formula & space group & system & method & remark & result \\
\hline
bare MgO(100) & - & surface O atom (bonded to 5 Mg, and to Al of the adsorbate; 0.3 Å above the adsorbate-free surface's top heavy atom) beside intact adsorbed AlMe2(OiPr), coverage 0.71 per nm² & HSE06 ΔSCF on r2SCAN+rVV10 geometries & its lab check passed, but had no case like this & O 1s core-level binding energy (CLBE, from the surface's pre-adsorption vacuum level, aligned to one measured peak) 534.70 eV; ΔBE(O 1s) vs. the substrate peak 1.00 eV \\
freestanding (010)-oriented antipolar Pbca HfO2 thin film with a thickness of 6 cation layers & - & indexing cell 10.0 Å × 5.2 Å × 5.0 Å, O-to-NH substitution density of 2 per 50 Å² per side & r2SCAN+rVV10 & not checked against measurements; the bare film is only metastable; sensitive to the arrangement of H & ΔIP vs. bare film (bulk VBM reference, mean of both surfaces) -1.34 eV \\
a parallel bilayer of CdI2-type PbCl2 midway between AbC AbC and AbC BcA stacking & - & sites lettered from the bottom, anions in capitals & r2SCAN+rVV10 & not checked against measurements & relative stacking energy (AbC AbC taken as zero) 14.06 meV per unit cell; vertical distance between the nearest atomic planes of adjacent layers 2.921 Å \\
the gas-phase protolysis Cu(P(CH3)3)Cp + HCl → Cu(P(CH3)3)Cl + CpH & - & - & PBE0-D3(BJ)//ωB97X-D3(BJ) & the same calculation in ωB97M-V missed its lab check on transition metals' reaction enthalpies & heat of reaction ΔH at 298 K -51.9 kJ/mol \\
reaction AlI* → Al* + I* on Al-terminated Al3Ta(110) precovered with 17.2 Al per nm² & - & slab cell with a surface area of 1.4 nm² & rev-vdW-DF2 & the surface itself rearranges & r(Al···I) of the scissile bond in the transition structure 3.46 Å; absolute value of the transition-state imaginary frequency, frozen slab 63 cm⁻¹; Bader charge on the adsorbate in the transition state (net) -0.50 e; E_ZPE(TS) − E_ZPE(IS) -0.02 eV \\
amorphous SiO2 layer between (001)-oriented TaN electrodes with an additional 4.0 oxygen atoms per square nanometre & - & Si atom (bonded to 3 O at 1.63 to 1.65 Å and 1 N at 1.69 Å; bonded to the added N; 2.9 Å into the amorphous SiO2 from the electrode's outer plane) at interstitial N (2.0 Å into the amorphous SiO2 from the electrode's outer plane) in a stack & r2SCAN ΔSCF & atoms' shifts narrowly missed their lab check; one small model of the interface; atoms move off their sites; the oxide's binding energies are probably too high & Fermi-level-referenced Si 2p binding energy (calibrated with one measured line) 101.97 eV \\
Mo2C & Pbcn & Pd solute, Δμi ≤ 0 and vacancy E_f ≥ 0 as the only bounds on the rich limits, no limits from other compounds & optB86b-vdW on r2SCAN geometries & the same calculation in r2SCAN missed its lab check & activation energy for Mo-vacancy-mediated diffusion at equilibrium under Mo-rich conditions, referenced to the most stable site 5.19 eV; equilibrium Ea for Mo-vacancy-assisted diffusion from the ground-state site, C-rich 4.91 eV \\
a-InGaZnO4 (low density, 4.75 g/cc) & - & O atom (of those within 4 Å) whose 1s level changes most at an O vacancy (charge +2) & LAK with a full core hole on r2SCAN geometries & such values missed their lab check; a learned potential made the glass; some sites aren't minima in HSE06; some sites include a lasting rearrangement of the glass & mean O K-edge absorption onset over 36 sites (cross-section threshold 0.25 Mb, 1 eV broadening, calibrated to the measured ZnO peak) 531.57 eV; min E_onset of the O K edge (36 sites, σ_abs = 0.25 Mb, broadening 1 eV, aligned to exp. ZnO peak) 529.71 eV; maximum O K-edge absorption onset over 36 sites (cross-section threshold 0.25 Mb, 1 eV broadening, calibrated to the measured ZnO peak) 532.36 eV; 1σ scatter of the O K-edge XAS onset over 36 sites 0.63 eV; O K-edge XANES onset at 0.25 Mb (mean of the 3 sites with 2 Ga and 1 Zn nearest neighbours, broadened by 1 eV, energy scale aligned to the measured ZnO peak) 531.86 eV; O K-edge XANES onset at 0.25 Mb (mean of the 5 sites with 2 In and 1 Ga nearest neighbours, broadened by 1 eV, energy scale aligned to the measured ZnO peak) 531.08 eV \\
gaseous SiMe3(O2CH) & - & name: (formato)trimethylsilane & binary-encounter-Bethe (BEB) theory on Hartree-Fock orbitals with an ωB97M-V threshold & not checked against measurements & total electron impact ionisation cross-section at 12 eV 0.131 Å² \\
rutile TiO2 & P42/mnm & Pt on Ti's site, charge -1, spin 1/2, about D2h symmetry, nucleus: Ti with 6 O at 1.91 to 2.01 Å, 2.95 Å from the atom with the most spin, mean of 2 alike & r2SCAN on HSE06 geometries & hardly checked against measurements for such a metal; much of the isotropic part may be the PAW potential's error; the orbital term is left out, and may be large; in a test radical the isotropic part was over 25% off the all-electron value & ⁴⁷Ti Fermi contact term a_iso 0.44 MHz \\
free-standing (112) slab of tetragonal (P42/nmc) ZrO2 with 8 cation layers & - & top and bottom surfaces each with 1 HCl added per 37 Å², Miller indices of the 3.6 × 3.6 × 5.2 Å cell & one-shot HSE06 on r2SCAN+rVV10 orbitals and geometries & not checked against measurements; the bare film is only metastable; it may have no barrier to the lower form; sensitive to the arrangement of H; only metastable & ΔIP vs. bare film (bulk VBM reference, mean of both surfaces) 1.64 eV \\
O vacancy with added H near the amorphous La2O3/amorphous SiO2 interface & - & z = 0.3 Å into amorphous SiO2, with z = 0 at interface 1 & hybrid DFT (HSE06) & one site in one model; not checked against measurements & binding energy Eb referenced to an isolated H atom, positive for a bound state, with the defect charge unchanged at +1 4.03 eV; binding energy Eb referenced to an isolated H atom, positive for a bound state, with the defect charge unchanged at 0 1.75 eV; energy gain on capture of a free H atom (positive if bound), Fermi level at the centre of the a-La2O3 gap 3.62 eV \\
regular Hf-O bond in the near-interface region of HfO2 on the (001) surface of Ge & - & 1.8 Å into the amorphous HfO2 from interface 1, the upper (001) face of Ge against HfO2, total charge 0, reaction: among the atoms of Hf-O + H2O, a step that breaks Ge-Ge, O-Hf, O-Hf, Hf-O and O-H and forms Ge-O, Hf-O, Hf-O and O-H & hybrid DFT (HSE06) & one path at one site in one model; an end point may not be fully relaxed; not checked against measurements & final-state energy relative to the isolated neutral site and gas-phase H2O -1.29 eV \\
β-ZrF4(100) & - & ligand transfer F* + TiCl4 → Cl* + TiFCl3, which hands Cl to a top Zr atom (originally bonded to 6 F; already with 2 Cl in place of as many F), 1.54 nm² cell & ωB97M-V//r2SCAN+rVV10 & not checked against measurements & adsorption energy E_ads prior to reaction, with negative values for exothermic adsorption -0.83 eV \\
gallium zinc oxide (amorphous, 5 Ga per 1 Zn) & - & Ga atom (bonded to 4 O at 1.84 to 1.90 Å), quenched, defect-free, sample ID 5 & DFT (r2SCAN) & such values missed their lab check; a learned potential made the glass & ⁷¹Ga C_Q 20.7 MHz; asymmetry parameter of the nuclear quadrupole interaction 0.34 \\
bare hexagonal La2O3(0001) & - & band of the symmetric C-H stretch of CH3 bonded to N (one mode per cell) at the reacting site after the step SiMe3(NMe2) → SiMe3* + NMe2*, 1.2 nm² cell & DFT-PBEsol & the product may have lower forms & average length of the stretching bonds 1.114 Å \\